Computed values

orthorhombic CSi3W4 (Fmm2) | AM05 (remark: doubtful: it includes the strain energy of another functional's geometry) | enthalpy of mixing ΔH_mix from the P-6m2 end members WC and WSi: 265.4 meV atom⁻¹